LDA (VWN) predicts that FePt2Ni9 [P4/mmm] (+2% biaxial strain parallel to (110)) has a DOS within ~0.4 eV of EF of 1.336 states/eV per atom, a spin polarisation in the vicinity of the Fermi level of -48.48 % and a maximum local spin moment of 2.813 Bohr magnetons. DFT (PBEsol) gives VPO5 [C2/m] (sheared by +1.5% between the [010] and [100] axes) a reciprocal of the direction-averaged inverse hole effective mass of 2.248 m_0, an energy difference ΔE with respect to the unstrained lattice of 0.069 meV atom⁻¹ and a shear stress σs of 0.123 GPa.